Calculated properties

HSE06 predicts that a pair made of a substitutional nitrogen dopant and a substitutional tin dopant (N_Ge–Sn_Ge) in diamond-cubic germanium (lowest formation energy configuration for each q) has a trap level Et − Ev (+1/0) of 0.28 eV, a pressure derivative of the (+1/0) level position above the valence-band maximum of 13 meV/GPa and a pressure coefficient of the (+1/0) transition level relative to the conduction band, as depth below the CBM of 38 meV/GPa.

rev-vdW-DF2 predicts that a bilayer of α-In2Se3-type Ga2S3 (fourfold side down) sliding from AbBcA BaAcB to AbBcA CbBaC stacking (site letters run upward through the stack, cations lowercase and anions uppercase) (remark: not checked against measurements; this method probably binds layers somewhat too strongly) has an interlayer binding energy (in AbBcA BaAcB stacking) of 16.54 meV/Å².

HSE06 gives interstitial O near the interface of Al2O3 on cation-terminated In0.5Ga0.5As(001) (0.7 Å into the In0.5Ga0.5As from interface 2, the lower cation-terminated (001) face of In0.5Ga0.5As against Al2O3, bonded to 1 As + 1 In at charge +2, bonded to 1 Al + 1 Ga + 1 In at charge -2) (remark: one site in one model) a net spin magnetic moment in charge state +2 of 0.00 Bohr magnetons, a closest-neighbor bond length of the O atom, to As, charge state +2 of 1.659 Å and an IAO-based partial atomic charge on O at total charge +2 of -0.70 e.

PBEsol predicts that Ar solute substituting for Ta at the screw dislocation with Burgers vector 1/2⟨111⟩ in elemental tantalum [Im3̄m, no. 229] (b = 1/2⟨111⟩, ξ ∥ ⟨111⟩, defect repeated periodically every 8.5 Å along the line) has an Ar nearest-neighbour distance at the dislocation core of 2.62 Å, a q_Löwdin(Ar) at the dislocation core of 0.47 e, a lowest-energy site to core center distance of 1.1 Å and an excess Voronoi volume of the lowest-energy site, evaluated in the undecorated dislocation core of 2.5 %.

DD-RSH-CAM predicts that a substitutional yttrium impurity at the titanium site (Y_Ti) in tetragonal barium titanium oxide [P4mm, no. 99] (remark: the perfect host is probably unstable at 0 K; a charge may not be stable; the carriers may be the host's own; set by a bond between the host's own atoms, which hardly bind the guest; this method missed its lab check) has a trap level Et − Ev (+1/0) of 0.92 eV and a trap depth Ec − Et (+1/0) of 3.40 eV.

optB88-vdW//rev-vdW-DF2 predicts that the reaction HCN* → CN* + H* on Al-terminated D023-ZrAl3(110) (remark: not checked against measurements) has an energy of reaction with all species adsorbed separately of 0.27 eV.

HSE06 on r2SCAN+rVV10 geometries predicts that polar orthorhombic (Pca21) HfO2 with Mg on 6.25% of the cation sites and Ta on 12.5% of the cation sites (stress-free, one quasi-random Hf26Ta4Mg2O64 cell, uniform polarization reversal with the polar and spacer layers swapping roles) (remark: not checked against measurements; may be too low, as this method's own top may lie elsewhere) has a polarisation switching barrier of 22.5 meV per formula unit.

r2SCAN with HSE06 band edges gives a substitutional cadmium impurity at the lithium site (Cd_Li) in LiNbO3-type lithium metatantalate (under the most favourable growth conditions for the dopant, Δμ_Cd = 0 eV and Δμ_Li = -2.36 eV relative to the elemental phases) (remark: not checked against measurements) a defect formation energy ΔHD,q (q = +1, EF = EV) of -3.02 eV and a defect formation enthalpy with the Fermi energy at midgap of -0.30 eV.